SevenNet-l3i5 (machine-learned potential) gives DyIrInGa4 [P4/mmm] a bulk modulus B0 of 96 GPa. DFT (r2SCAN) predicts that Al7P2BiSb4 [R3m] has an average volume per atom of 27 Å3/atom. DFT (r2SCAN) gives ordered PtSe0.125S0.875 [P1] (-1.6% uniaxial strain parallel to [010]) a calculated minimum direct energy gap of 0.334 eV. HISS gives CaHgAs [C2/m] an orientationally averaged effective hole mass (harmonic average) of 0.357 m_0. DFT (r2SCAN) gives MnCoPd2Ge8 [I4mm] (remark: not the ground state) an E_f of 0.1 eV per atom. MACE-MPA-0 (machine-learned potential) predicts that PdPt2NiGe2 [P3m1] has an E_f of -0.4 eV per atom. GAM predicts that ordered InP0.4As0.4Sb0.2 [C2] has an average volume per atom of 30 Å3/atom. hybrid DFT (HSE06) gives chalcopyrite CuBSe2 [I-42d] an a-axis length of 5.322 Å, a unit-cell parameter c of 9.579 Å, a volumetric mass density of 5.687 g cm⁻³, a mean nearest-neighbour distance of 2.160 Å, a shortest B–neighbor distance in the first coordination shell of 2.078 Å and a distance from boron to the furthest atom in its first coordination sphere of 2.078 Å.